A gain peak (mostly the N-C stretch of CH3 bonded to N) in the infrared difference spectrum (after less before, reacting groups only, field normal to the surface, 20 cm-1 line width) of the step Si-H* + Hf(NEtMe)4 → Si-NEtMe* + HfH(NEtMe)3 on Si(100)-(2×1), with one H on each dimer atom (1.2 nm² cell) was studied in r²SCAN+rVV10 (remark: the product may have lower forms), where its harmonic wavenumber equals 1017 cm^-1. The reaction Al(OiPr)* + 2 F* → Al vacancy + AlF2(OiPr)(g) at a top Al atom (originally bonded to 6 F) on (01-12) surface of α-AlF3 at its hexacoordinate site (cell area 1.92 nm²) was studied in HSE06-D3(BJ)//r²SCAN+rVV10 (remark: not checked against measurements), where its energy to desorb the etch product equals 5.78 eV. A surface Hf atom (bonded to H and 6 O; 1.6 Å below the adsorbate-free surface's top heavy atom; one of 2 alike) beside the adsorbed product of the step O-H* + SiH3(NSi2H6) → O-SiH3* + disilazane on (-111)-oriented monoclinic HfO2 after surface hydroxylation (2.3 × 10¹⁴ terminal and 2.3 × 10¹⁴ bridging OH groups/cm²) (coverage = 0.76/nm2) was studied in r²SCAN ΔSCF on r²SCAN+rVV10 geometries (remark: its lab check passed, but had no case like this; the product may have lower forms; less sure for a transition metal in a compound), where its Hf 4f7/2 chemical shift referenced to the substrate's own Hf 4f7/2 line equals -0.06 eV, its initial-state contribution to the substrate-referenced hafnium 4f7/2 binding-energy shift equals -0.15 eV and its Hf 4f7/2 final-state shift vs. the substrate line equals 0.09 eV. Within HSE06, O vacancy decorated with 2 F atoms near the amorphous ZrO2/amorphous Al2O3 interface (z = 0.1 Å into amorphous Al2O3, with z = 0 at interface 1) (remark: one site in one model) is found to have a total spin magnetization in charge state +1 of 1 μB and a Hirshfeld spin population of the most spin-polarized atom, O, charge state +1 of 0.72 μB. C on Si's site in ZrSiO4 in I41/amd was studied in DD-RSH-CAM (remark: the carriers may be the host's own; a charge may not be stable), where its (2+/+) double donor level above the valence band equals 1.63 eV and its (2+/+) double donor level below the conduction band equals 6.36 eV. Within RPBE//rev-vdW-DF2, TaCl* dissociation to Ta* + Cl* on Si-precovered (15.7 nm⁻²) Si-terminated TaSi2(10-12) (A = 1.53 nm²) (remark: this method puts whole depositions too far uphill; an adsorbed state may be short-lived; the surface itself rearranges; the layer rearranges into a lower form than its reference; the layer has a lower arrangement that the search missed; the layer is metastable) is found to have a surface reaction energy ΔE, each adsorbate in its own cell of 0.77 eV. Within PBEsol on r²SCAN geometries, Al-site Sc (Sc_Al) in Ti2AlC in No. 194 (remark: not checked against measurements) is found to have a heat of solution of scandium (references: bulk Sc and bulk Al) of 1.11 eV. Sb migration by the vacancy mechanism in Mo3Si in Pm-3n (on Mo's site, paired with a vacancy of Mo) was studied in r2SCAN, where its QTAIM charge of Sb in the ground-state configuration equals -0.05 e, its magnetic moment of Sb in the lowest-energy state equals 0 μB, its defect-induced volume change upon relaxation, lowest-energy state equals -0.1 Å^3, its shortest Sb-Mo distance in the lowest-energy state equals 2.72 Å and its shortest Sb-Si distance in the lowest-energy state equals 2.74 Å. Within optB88-vdW//rev-vdW-DF2, the reaction Ru(dmbd)(CO)3* → Ru(dmbd)(CO)2* + CO* on Al-terminated RuAl(100) precovered with 1.2 dmbd per nm² (1.61 nm² cell, dmbd: 2,3-dimethylbutadiene) (remark: the same calculation in rev-vdW-DF2 missed its lab check on clean surfaces' barriers; the barrier may be far too high, as the path may not begin at the reactant's lowest pose; the saddle has no imaginary mode on a rigid slab; any barrier to entering the layer is left out) is found to have a transition-state level on the energy profile, with the gas-phase reactant as zero of -0.59 eV. the reactant complex of the gas-phase oxidative addition NbHCp2 + SiH2Cl2 → NbH2(SiHCl2)Cp2 (2S+1 = 3) was studied in ωB97X-D3(BJ), where its relative entropy at 298 K and 1 bar (vs. separated reactants) equals -150.0 J/(mol K), its overall charge on the first reactant's atoms by Hirshfeld (stockholder) partitioning equals 0.08 e and its net spin population (α − β) on the first reactant moiety equals 1.96. Within r²SCAN+rVV10 with PBEsol's Born charges and ε∞, perovskite KNbO3 ((111) film at +2% biaxial strain, space group Cm, pseudocubic axes a ≤ b ≤ c, single domain at 0 K and fixed strain) (remark: this method missed its lab check) is found to have an avg. static dielectric constant κ of 29.0, a static relative permittivity along the film normal of 29.7, a static relative permittivity along the a axis of 28.9, a static dielectric constant along b of 29.1 and a static permittivity parallel to the c axis of 29.1. Si-site Tc (Tc_Si) in low quartz (SiO2) (charge 0, spin 1/2, about C2 symmetry, nucleus: O with 2 Si at 1.62 Å, 3.5 Å from the atom with the most spin, mean of 2 alike) was studied in HSE06 (remark: the ground state is unsure), where its ¹⁷O HFC principal value Aii (lowest in magnitude) equals -0.22 MHz, its ¹⁷O A-tensor eigenvalue of intermediate magnitude equals -0.32 MHz, its principal component of A(¹⁷O) with the largest absolute value equals -1.17 MHz and its core-polarization contribution to the ¹⁷O isotropic hyperfine coupling constant equals 0.09 MHz.